First-principles data

transition-state theory on optB88-vdW//r2SCAN+rVV10 gives pentakis(dimethylamido)tantalum adsorbed on a full inhibitor layer of bis(dimethylamino)dimethylsilane (bound by SiMe2(NMe2)2 → SiC4H12N* + C2H6N*; 1.3 per nm²), less one molecule per cell, on W (110), bare (1.48 nm² surface unit cell) (remark: not checked against measurements; its electronic state is in doubt; with estimated vibrations) an Arrhenius activation energy Ea,des for desorption of the intact molecule, T = 250 °C of 1.22 eV, a base-10 logarithm of the rate constant for desorption of the intact molecule in s⁻¹ at 150 °C of 5.0, a base-10 logarithm of the rate constant for desorption of the intact molecule in s⁻¹ at 250 °C of 7.8 and a base-10 logarithm of the rate constant for desorption of the intact molecule in s⁻¹ at 350 °C of 9.7.
transition-state theory on optB88-vdW//r2SCAN+rVV10 gives bis(ethylcyclopentadienyl)ruthenium adsorbed on a full inhibitor layer of acetylacetone (enol) (bound by Hacac + OH* → C5H7O2* + H2O; 3.0 per nm²) on hydroxylated monoclinic ZrO2(-111) with 4.5 bridging OH nm⁻² (1.33 nm² surface unit cell) (remark: not checked against measurements; with estimated vibrations) an Arrhenius activation energy Ea,des for desorption of the intact molecule, T = 250 °C of 0.77 eV, a base-10 logarithm of the rate constant for desorption of the intact molecule in s⁻¹ at 150 °C of 9.1, a base-10 logarithm of the rate constant for desorption of the intact molecule in s⁻¹ at 250 °C of 10.9 and a base-10 logarithm of the rate constant for desorption of the intact molecule in s⁻¹ at 350 °C of 12.0.
transition-state theory on ωB97M-V//r2SCAN+rVV10 predicts that W(CO)6 adsorbed on a full inhibitor layer of (dimethylamino)trimethylsilane (bound by SiMe3(NMe2) + H* → SiC3H9* + C2H7N; 2.8 per nm²), less one molecule per cell, on a-SiO2 with a surface OH coverage of 4.1 per nm² (1.45 nm² surface unit cell) (remark: not checked against measurements; one patch of a glass that a learned potential made; the slab has a lower form; with estimated vibrations) has an Arrhenius activation energy Ea,des for desorption of the intact molecule, T = 250 °C of 0.56 eV, a base-10 logarithm of the rate constant for desorption of the intact molecule in s⁻¹ at 150 °C of 9.9, a base-10 logarithm of the rate constant for desorption of the intact molecule in s⁻¹ at 250 °C of 11.2 and a base-10 logarithm of the rate constant for desorption of the intact molecule in s⁻¹ at 350 °C of 12.0.
transition-state theory on rev-vdW-DF2//r2SCAN+rVV10 predicts that HfCl4 adsorbed on a full inhibitor layer of ethanol (bound by EtOH + OH* → C2H5O* + H2O; 5.4 per nm²), less one molecule per cell, on a-Al2O3 with a surface OH coverage of 7.2 per nm² (1.11 nm² surface unit cell) (remark: not checked against measurements; one patch of a glass that a learned potential made; the slab has a lower form; with estimated vibrations) has an Arrhenius activation energy Ea,des for desorption of the intact molecule, T = 250 °C of 1.25 eV, a base-10 logarithm of the rate constant for desorption of the intact molecule in s⁻¹ at 150 °C of 2.8, a base-10 logarithm of the rate constant for desorption of the intact molecule in s⁻¹ at 250 °C of 5.6 and a base-10 logarithm of the rate constant for desorption of the intact molecule in s⁻¹ at 350 °C of 7.6.
transition-state theory on r2SCAN+rVV10 gives (cyclopentadienyl)tris(dimethylamido)hafnium adsorbed on a full inhibitor layer of 1,2,4-triazole (bound by triazole → C2H2N3* + ½ H2; 5.4 per nm²) on bare Cu(111) (1.48 nm² cell) (remark: not checked against measurements; with estimated vibrations) an Arrhenius activation energy Ea,des for desorption of the intact molecule, T = 250 °C of 1.37 eV, a base-10 logarithm of the Arrhenius A factor for non-dissociative desorption in s⁻¹ at 250 °C of 19.5, a base-10 logarithm of the rate constant for desorption of the intact molecule in s⁻¹ at 150 °C of 3.2, a base-10 logarithm of the rate constant for desorption of the intact molecule in s⁻¹ at 250 °C of 6.3 and a base-10 logarithm of the rate constant for desorption of the intact molecule in s⁻¹ at 350 °C of 8.4.
transition-state theory on rev-vdW-DF2//r2SCAN+rVV10 gives RuO4 adsorbed on a full inhibitor layer of HCOOH (bound by HCOOH + NH2* → CHO2* + NH3; 4.3 per nm²), less one molecule per cell, on a-Si3N4 with 4.3 NH2/nm² and 4.3 NH/nm² (1.16 nm² surface unit cell) (remark: not checked against measurements; one patch of a glass that a learned potential made; the slab has a lower form; with estimated vibrations) an Arrhenius activation energy Ea,des for desorption of the intact molecule, T = 250 °C of 0.41 eV, a base-10 logarithm of the rate constant for desorption of the intact molecule in s⁻¹ at 150 °C of 10.5, a base-10 logarithm of the rate constant for desorption of the intact molecule in s⁻¹ at 250 °C of 11.5 and a base-10 logarithm of the rate constant for desorption of the intact molecule in s⁻¹ at 350 °C of 12.1.
transition-state theory on rev-vdW-DF2//r2SCAN+rVV10 predicts that tricarbonyl(trimethylenemethane)ruthenium adsorbed on a full inhibitor layer of aniline (bound by aniline → C6H6N* + ½ H2; 1.9 per nm²) on bare Ru(0001) (1.57 nm² cell) (remark: not checked against measurements; with estimated vibrations) has an Arrhenius activation energy Ea,des for desorption of the intact molecule, T = 250 °C of 3.36 eV, a base-10 logarithm of the rate constant for desorption of the intact molecule in s⁻¹ at 150 °C of -21.8, a base-10 logarithm of the rate constant for desorption of the intact molecule in s⁻¹ at 250 °C of -14.1 and a base-10 logarithm of the rate constant for desorption of the intact molecule in s⁻¹ at 350 °C of -9.0.
transition-state theory on rev-vdW-DF2//r2SCAN+rVV10 predicts that bis(ethylcyclopentadienyl)ruthenium adsorbed on amorphous MoO3 with 4.1 OH/nm² (model of the native oxide on Mo) (1.46 nm² surface unit cell) (remark: not checked against measurements; an electron probably moves on adsorption; its electronic state is in doubt; one patch of a glass that a learned potential made; the adsorbed molecule is an ion) has an Arrhenius activation energy Ea,des for desorption of the intact molecule, T = 250 °C of 1.05 eV, a base-10 logarithm of the rate constant for desorption of the intact molecule in s⁻¹ at 150 °C of 4.2, a base-10 logarithm of the rate constant for desorption of the intact molecule in s⁻¹ at 250 °C of 6.6, a base-10 logarithm of the rate constant for desorption of the intact molecule in s⁻¹ at 350 °C of 8.2 and a base-10 logarithm of the rate constant for desorption of the intact molecule in s⁻¹ at 450 °C of 9.3.
transition-state theory on optB88-vdW//r2SCAN+rVV10 gives MoO2Cl2 adsorbed on a full inhibitor layer of butylphosphonic acid (bound by BuPO3H2 + OH* → PC4H10O3* + H2O; 3.3 per nm²) on amorphous HfO2 with 6.7 OH per nm² (1.19 nm² cell) (remark: not checked against measurements; one patch of a glass that a learned potential made; the reference layer relaxed to a lower form; with estimated vibrations) an Arrhenius activation energy Ea,des for desorption of the intact molecule, T = 400 °C of 0.69 eV, a base-10 logarithm of the rate constant for desorption of the intact molecule in s⁻¹ at 250 °C of 11.1 and a base-10 logarithm of the rate constant for desorption of the intact molecule in s⁻¹ at 400 °C of 12.6.
transition-state theory on HSE06-D3(BJ)//r2SCAN+rVV10 gives butanethiol adsorbed on amorphous Ta2O5 with 4.7 OH per nm² (1.27 nm² cell) (remark: not checked against measurements; one patch of a glass that a learned potential made; the slab has a lower form) an Arrhenius activation energy Ea,des for desorption of the intact molecule, T = 250 °C of 1.26 eV, a base-10 logarithm of the rate constant for desorption of the intact molecule in s⁻¹ at 150 °C of 3.2, a base-10 logarithm of the rate constant for desorption of the intact molecule in s⁻¹ at 250 °C of 6.1, a base-10 logarithm of the rate constant for desorption of the intact molecule in s⁻¹ at 350 °C of 8.0 and a base-10 logarithm of the rate constant for desorption of the intact molecule in s⁻¹ at 450 °C of 9.4.
transition-state theory on optB88-vdW//r2SCAN+rVV10 predicts that MoO2Cl2 adsorbed on a full inhibitor layer of thiophene (bound by thiophene → C4H4S*; 2.6 per nm²), less one molecule per cell, on Mo (110), bare (1.54 nm² surface unit cell) (remark: not checked against measurements; with estimated vibrations) has an Arrhenius activation energy Ea,des for desorption of the intact molecule, T = 400 °C of 4.77 eV, a base-10 logarithm of the rate constant for desorption of the intact molecule in s⁻¹ at 250 °C of -27.8, a base-10 logarithm of the rate constant for desorption of the intact molecule in s⁻¹ at 400 °C of -17.5 and a base-10 logarithm of the rate constant for desorption of the intact molecule in s⁻¹ at 550 °C of -11.0.
transition-state theory on rev-vdW-DF2//r2SCAN+rVV10 predicts that Mo(CO)6 adsorbed on pristine C54-TiSi2(001) (1.57 nm² surface unit cell) (remark: not checked against measurements; includes a rearrangement of the surface; the adsorbed molecule has a nearly broken bond; the slab has a lower form) has an Arrhenius activation energy Ea,des for desorption of the intact molecule, T = 250 °C of 2.84 eV, a base-10 logarithm of the rate constant for desorption of the intact molecule in s⁻¹ at 150 °C of -13.6, a base-10 logarithm of the rate constant for desorption of the intact molecule in s⁻¹ at 250 °C of -7.1, a base-10 logarithm of the rate constant for desorption of the intact molecule in s⁻¹ at 350 °C of -2.8 and a base-10 logarithm of the rate constant for desorption of the intact molecule in s⁻¹ at 450 °C of 0.4.
transition-state theory on optB88-vdW//r2SCAN+rVV10 predicts that WCl5 adsorbed on a full inhibitor layer of bis(dimethylamino)dimethylsilane (bound by SiMe2(NMe2)2 → SiC4H12N* + C2H6N*; 1.1 per nm²), less one molecule per cell, on bare TiN(100) surface (1.78 nm² surface unit cell) (remark: not checked against measurements; its electronic state is in doubt; with estimated vibrations) has an Arrhenius activation energy Ea,des for desorption of the intact molecule, T = 400 °C of 5.54 eV, a base-10 logarithm of the rate constant for desorption of the intact molecule in s⁻¹ at 250 °C of -33.8, a base-10 logarithm of the rate constant for desorption of the intact molecule in s⁻¹ at 400 °C of -21.9 and a base-10 logarithm of the rate constant for desorption of the intact molecule in s⁻¹ at 550 °C of -14.3.
transition-state theory on r2SCAN+rVV10 gives TiCl4 adsorbed on a full inhibitor layer of butanethiol (bound by BuSH + OH* → C4H9S* + H2O; 2.7 per nm²), less one molecule per cell, on a-TiO2 with a surface OH coverage of 4.1 per nm² (1.46 nm² surface unit cell) (remark: not checked against measurements; one patch of a glass that a learned potential made; with estimated vibrations) an Arrhenius activation energy Ea,des for desorption of the intact molecule, T = 250 °C of 1.54 eV, a base-10 logarithm of the Arrhenius A factor for non-dissociative desorption in s⁻¹ at 250 °C of 17.1, a base-10 logarithm of the rate constant for desorption of the intact molecule in s⁻¹ at 150 °C of -1.3, a base-10 logarithm of the rate constant for desorption of the intact molecule in s⁻¹ at 250 °C of 2.3 and a base-10 logarithm of the rate constant for desorption of the intact molecule in s⁻¹ at 350 °C of 4.6.